Calculated properties

Calculations on HfNb2 in Cmcm, no. 63 with PET-MAD-S 1.6 (machine-learned potential) yield a formation energy per atom of 0.1 eV per atom. With LDA, we obtain for Ta2NbSnS8 in Pmm2, no. 25 (remark: doubtful: it includes the strain energy of another functional's geometry) a formation energy per atom of -0.9 eV per atom. With LDA, we obtain for TiV2CN2 in I4mm, no. 107 a formation energy per atom of -1.4 eV per atom. Calculations on PtNO2F6 in Cmmm, no. 65 with optPBE-vdW yield a formation energy per atom of -1.1 eV per atom. With MACE-MPA-0+D3(BJ) (machine-learned potential), we obtain for Sr2AgAuO4 in C2/m, no. 12 a formation energy per atom of -1.7 eV per atom. Calculations on Rb2SnCd2Te4 in C2/m, no. 12 with PBEsol yield a formation energy per atom of -0.6 eV per atom. Calculations on Sc2YAlO6 in R-3, no. 148 with PBEsol yield a formation energy per atom of -3.4 eV per atom. Calculations on BaMgSe2O6 in R-3, no. 148 with r2SCAN yield a formation energy per atom of -1.9 eV per atom. Calculations on Ag2SI4 in I4/m, no. 87 with r²SCAN+D3(BJ)-ATM yield a formation energy per atom of -0.3 eV per atom. Calculations on Pb4ZnS4Te in Imm2, no. 44 with r2SCAN yield a formation energy per atom of -0.4 eV per atom. With HSE06, we obtain for Ti4Ga3Si5 in Cm, no. 8 a formation energy per atom of -0.5 eV per atom. With SCAN+rVV10, we obtain for Ta2Nb2Mo3Pt in Pmmm, no. 47 a formation energy per atom of -0.3 eV per atom.